Compound & Space group & System & Method & Remark & Result \\
\hline
a-Al$_{2}$O$_{3}$ with 7.2 F/nm² & - & reaction Al(NMe2)* + 2 F* → Al vacancy + AlF2(NMe2)(g) at a top Al atom (originally bonded to 2 O and 2 F), 1.11 nm² cell & RPBE//r2SCAN+rVV10 & not checked against measurements; one patch of a glass that a learned potential made; the surface is metastable, as it has a lower form & energy required for desorption of the etch product 1.38 eV \\
amorphous oxide of Ga and Zn in the atomic ratio 1:5 & - & O atom (of a hydroxyl; neighbours Zn at 2.02 Å (which has 4 O), Zn at 2.08 Å (4 O), Zn at 2.15 Å (4 O); H at 0.973 Å; 0.97 Å from the defect) at interstitial H (charge -1; as a hydroxyl; nearest metals Zn at 2.4 Å, Zn at 2.4 Å, Zn at 2.4 Å, Ga at 2.9 Å and Zn at 2.9 Å) & LAK on r2SCAN geometries & such values missed their lab check; a learned potential made the glass; metals trap two of the electrons, and in HSE06 such forms are almost never as stable as charge +1 & ¹⁷O QCC (C_Q) -5.95 MHz; quadrupolar asymmetry parameter η$_{Q}$ 0.20 \\
ZnGaInO$_{4}$ & P2/m & vacancy-Sn pair (VZn–SnGa), Ga and Zn ordered in rows, charge 0, spin 1/2, about C1 symmetry & r2SCAN on HSE06 geometries & this charge is never the stable one & total spin population on the Ga atoms -0.01 electrons; total spin population on the In atoms -0.02 electrons; total spin population on the O atoms 1.00 electrons; total spin population on the Sn atoms 0.00 electrons; total spin population on the Zn atoms 0.02 electrons \\
amorphous InGaZnO_x (In/Ga/Zn molar ratio 5/1/3) & - & O atom (of a hydroxyl; neighbours Zn at 1.91 Å (which has 4 O), Zn at 1.97 Å (4 O), Zn at 2.12 Å (5 O); H at 1.007 Å; 1.01 Å from the defect) at interstitial H (charge -1; as a hydroxyl; nearest metals Zn at 2.5 Å, Zn at 2.6 Å, Zn at 2.6 Å, In at 2.9 Å and In at 2.9 Å) & r2SCAN meta-GGA & not checked against measurements; a learned potential made the glass; metals trap two of the electrons, and in HSE06 such forms are almost never as stable as charge +1; includes a lasting rearrangement of the glass; without the cell's charged background, about 0.2 eV higher per unit of positive charge; with the core hole its sign may differ & ΔE$_{B}$(O 1s, initial state) with respect to the pristine-film O average 0.23 eV; initial-state contribution to the O 1s binding energy shift, referenced to the same atom with no defect present -0.05 eV \\